Calculated properties

A substitutional Pb impurity at the Cu site in copper mercury indium sulfide CuHg₂InS₄ (Pmn2₁) (1 in 4) was studied in PBEsol, where its computed energy gap between occupied and unoccupied states equals 0.000 eV.
Within r²SCAN+rVV10, a neutral W-site vacancy (next to 2 Se and 4 Te) in WMoSeTe₃ (Pmm2) (24-atom cell) is found to have a computed energy gap between occupied and unoccupied states of 0.000 eV.
Within WC, Cd₄Hg₂Se₃Te₃ (P3m1) is found to have a computed energy gap between occupied and unoccupied states of 0.000 eV.
Within r²SCAN+D4, Se substituting for Ga in orthorhombic LaGaO3 (Pnma) (1 in 8) is found to have a computed energy gap between occupied and unoccupied states of 0.910 eV.
Within rVV10, a neutral W antisite on the Mo site (next to 3 S and 3 Te) in WMo₂S₅Te (P3m1) (36-atom cell) is found to have a computed energy gap between occupied and unoccupied states of 0.000 eV.
Within MS0, In₄GaNAs₄ (I4̄) is found to have a computed energy gap between occupied and unoccupied states of 0.000 eV.
A neutral O-site vacancy (4-fold site) in copper molybdenum oxide Cu₂MoO₅ (C2/m) (32-atom cell) was studied in HSEsol, where its computed energy gap between occupied and unoccupied states equals 0.732 eV, its net spin magnetic moment per cell equals 6 μB and its max. atomic spin moment m_s equals 0.745 μB.
A neutral Se-site vacancy (site 2 of 4) in Pb₆SnSe₄Te₃ (Cm) (42-atom cell) was studied in PBEsol, where its computed energy gap between occupied and unoccupied states equals 0.155 eV.
Within HSE06, a neutral Cu-on-Al antisite in Nb2CuAl3 (R-3m) (24-atom cell) is found to have a computed energy gap between occupied and unoccupied states of 0.000 eV.
Within rev-vdW-DF2, Ga substituting for Pt (next to 6 S) in Sn2Pt2S5Se3 (P3m1) (1 in 6) is found to have a computed energy gap between occupied and unoccupied states of 0.000 eV.
Within r2SCAN, Sn2Ge2BSi7 (P1) (middle pair) is found to have a computed energy gap between occupied and unoccupied states of 0.000 eV.
the Ba-Ga compound BaGa (R3̄m) was studied in r²SCAN+rVV10, where its computed energy gap between occupied and unoccupied states equals 0.000 eV.
Within r2SCAN, a neutral Si interstitial in SnSi₅Ge₆ (P2) (24-atom cell) is found to have a computed energy gap between occupied and unoccupied states of 0.000 eV.
Within GAM, a neutral Ti-site vacancy (site 1 of 3) in rubidium titanium oxide Rb₂Ti₆O₁₃ (C2/m) (42-atom cell) is found to have a computed energy gap between occupied and unoccupied states of 1.263 eV.
Within CAM-B3LYP, a neutral Ga-on-As antisite (site 5 of 7) in Ga7AlAs7Sb (R3m) (48-atom cell) (remark: doubtful: the moment doesn't fit the electron count, so bands are partly filled on this k-mesh) is found to have a computed energy gap between occupied and unoccupied states of 0.000 eV, a net spin magnetic moment per cell of 1 μB and a max. atomic spin moment m_s of 0.125 μB.
CuInTe2 (I-42d) was studied in PBEsol, where its computed energy gap between occupied and unoccupied states equals 0.038 eV.
Within optPBE-vdW, a neutral H interstitial in Sn₂Ge₂SSe₇ (Pm) (24-atom cell) is found to have a computed energy gap between occupied and unoccupied states of 0.000 eV.
A substitutional Ge impurity at the P site (site 1 of 2) in Ga₄NP₃ (Pmm2) (1 in 12) was studied in HSE06, where its computed energy gap between occupied and unoccupied states equals 0.000 eV.
A substitutional Mn impurity at the S site (site 1 of 3) in titanium sulfide TiS₃ (P2₁/m) (1 in 24) was studied in HSE06, where its computed energy gap between occupied and unoccupied states equals 0.699 eV, its net spin magnetic moment per cell equals 3 μB and its max. atomic spin moment m_s equals 4.151 μB.
Within r2SCAN, Ta3Nb2V2N7 (P3m1) is found to have a computed energy gap between occupied and unoccupied states of 0.000 eV.
Within HSE06, a neutral Cl-site vacancy (next to 1 Yb) in cesium ytterbium chloride Cs₂YbCl₄ (I4/mmm) (35-atom cell) (remark: 4f levels left out; 4f moments left out) is found to have a computed energy gap between occupied and unoccupied states of 0.885 eV, a net spin magnetic moment per cell of 1 μB and a max. atomic spin moment m_s of 0.086 μB.
Within BEEF-vdW, Cd substituting for Ag in Ag2HgSnSe2Te2 (C2) (1 in 8) is found to have a computed energy gap between occupied and unoccupied states of 0.000 eV.
Within r²SCAN+rVV10, Ni substituting for Ag in AgNCO (P21/m) (1 in 8) is found to have a computed energy gap between occupied and unoccupied states of 1.281 eV.
A neutral Hg interstitial in mercury zinc selenide HgZnSe₂ (P3m1) (48-atom cell) was studied in PBEsol, where its computed energy gap between occupied and unoccupied states equals 0.000 eV.
A substitutional As impurity at the S site in Cu₂ZnSiS₂Te₂ (Fmm2) (1 in 8) was studied in PBEsol, where its computed energy gap between occupied and unoccupied states equals 0.000 eV and its computed largest gap near E_F equals 0.278 eV.
Within r²SCAN+D3(BJ)-ATM, the titanium indium nitride Ti₃InN (Pm3̄m) is found to have a computed energy gap between occupied and unoccupied states of 0.000 eV.
the potassium gold telluride KAuTe (P6₃/mmc) was studied in LDA, where its computed energy gap between occupied and unoccupied states equals 0.000 eV.
Within M05-2X, a substitutional P impurity at the O site (3-fold site) in CaMgAsO₄F (C2/c) (12.5% P) is found to have a computed energy gap between occupied and unoccupied states of 4.021 eV, a net spin magnetic moment per cell of 1 μB and a max. atomic spin moment m_s of 0.391 μB.
Be substituting for Ge in Ge (P-3m1) (1 in 36) was studied in r2SCAN, where its computed energy gap between occupied and unoccupied states equals 0.000 eV.
A neutral Nb-site vacancy in sodium lithium niobium selenide NaLiNb₂Se₄ (P3̄m1) (32-atom cell) was studied in r2SCAN, where its computed energy gap between occupied and unoccupied states equals 0.000 eV.
Within MS-B86bl, Sr substituting for Ti in Ti3Al (P63/mmc) (1 in 18) is found to have a computed energy gap between occupied and unoccupied states of 0.000 eV.
A substitutional Cl impurity at the Se site (site 1 of 3) in Hf₂Ti₂S₅Se₃ (Pm) (1 in 6) was studied in HSE06+D3(BJ), where its computed energy gap between occupied and unoccupied states equals 0.000 eV.